DFT results

When Na2Pt(OH)6 (disodium hexahydroxoplatinate) (space group P-3, no. 147) is calculated with r2SCAN+rVV10, the lowest optical vibration at Γ is 114 cm⁻¹, the highest vibration at Γ, with the longitudinal shift is 3611 cm⁻¹ and the static permittivity across the layers is 7.49.
We ran r2SCAN+rVV10 on BiAlTeCl4 (space group I-4, no. 82) and found that its shear modulus is 7 GPa and its Young's modulus is 18 GPa.
We ran r2SCAN+DMFT at 600 K with J = 1.1 eV and a fixed double counting, paramagnetic, with an assumed rate for phonons on LaCoNi4 (space group Cmmm, no. 65) (j: 1.1, double counting: fixed, bands: r2scan, kelvin: 600) and found that its paramagnet's resistivity at 600 K by DMFT is 72.4 μΩ cm.
When ordered Hf0.5Zr0.5O2 (space group P-4m2, no. 115) is calculated with r²SCAN, the density is 8.25 g/cm³, the energy above competing phases is 38 meV/atom and the cohesive energy is 7.64 eV/atom.
We ran HSE on Zn2PbSiP4 (space group I-4, no. 82) and found that its lattice thermal conductivity in its best direction at 300 K by the Boltzmann equation in HSE06 is 19.66 W/(m K).
When a LiCa3Ni(100) slab (space group Pnma, no. 62) (spin polarization neglected) is calculated with r²SCAN, the surface energy is 0.41 J/m².
We ran derived from AMSET without the carriers' screening of phonons (r2SCAN's bands fitted to HSE06's, with spin-orbit coupling), and from the phonons' Boltzmann equation (r2SCAN+rVV10) on RbBiTe2 (space group R-3m, no. 166) and found that its peak figure of merit with holes at 600 K for the lattice scaled from 300 K is 0.349.
We ran r²SCAN on La3YSc4O12 (space group Pm, no. 6) and found that its electronic permittivity is 4.56, its lowest optical vibration at Γ is 94 cm⁻¹, its highest vibration at Γ, with the longitudinal shift is 669 cm⁻¹ and its mean frequency of the polar vibrations is 178 cm⁻¹.